When the Ti-Zn-Bi compound Ti6ZnBi2 (space group P-62m, No. 189) is calculated with r2SCAN, the formation energy is -0.20 eV per atom.
We ran SevenNet-l3i5 (machine-learned potential) on sodium lanthanum titanate (NaLaTi2O6) (space group P4/mmm, No. 123) and found that its formation energy is -3.04 eV per atom.
When the lead beryllium zinc selenide Pb2BeZnSe4 (space group Pmmm, No. 47) is calculated with r2SCAN, the formation energy is -0.28 eV per atom.
We ran SevenNet-0 (machine-learned potential) on Cs2TcFCl5 (space group I4mm, No. 107) and found that its formation energy is -1.60 eV per atom.
We ran HSE06 on the Co-Cu-Ni compound Co2Cu3Ni3 (space group Pm, No. 6) (remark: doubtful: it includes the strain energy of another functional's geometry) and found that its formation energy is 0.01 eV per atom.
When ScAlPAs (space group I41md, No. 109) is calculated with PET-MAD-S 1.6 (machine-learned potential), the formation energy is -0.90 eV per atom.
We ran PBEsol on the bismuth niobium selenide BiNbSe4 (space group Pnna, No. 52) and found that its formation energy is -0.39 eV per atom.
When the Mn-Fe-Co-Ni compound MnFeCo2Ni4 (space group Pmm2, No. 25) is calculated with r2SCAN, the formation energy is -0.13 eV per atom.
When the Ce-Ag-Au-Ga compound CeAgAuGa2 (space group P4/nmm, No. 129) is calculated with SevenNet-0 (machine-learned potential), the formation energy is -0.44 eV per atom.
When W2Se3I2Br2 (space group P1, No. 1) is calculated with rev-vdW-DF2, the formation energy is -0.19 eV per atom.
We ran r2SCAN on Zn3SiGe2C3S3 (space group P31m, No. 157) (P31m configuration, 33% heteroatomic pairs) and found that its formation energy is -0.13 eV per atom.
When the Zr-Co-Ag compound Zr2Co2Ag (space group P4/mbm, No. 127) is calculated with r²SCAN+rVV10, the formation energy is -0.13 eV per atom.